First-principles data

Task: estimate the r2SCAN on HSE06 geometries result for the fluorine-tungsten pair (F_O–W_Hf) in HfZrO₄ [Pc, monoclinic] (polar orthorhombic phase, Hf and Zr in alternate (001) planes, charge 0, spin 3/2, on the O site with 2 Hf and 1 Zr at a mean 2.11 Å, about C1 symmetry, nucleus: W with 5 O at 2.04 to 2.16 Å and 1 F at 2.20 Å, part of the defect and with the most spin) (remark: transition-metal guests' couplings missed their lab check; the orbital term is left out, and may be large; the isotropic part lacks core polarization; in a test radical the isotropic part was over 25% off the all-electron value).
Answer: axial ¹⁸³W hyperfine coupling b (A∥ = a + 2b) 2.92 MHz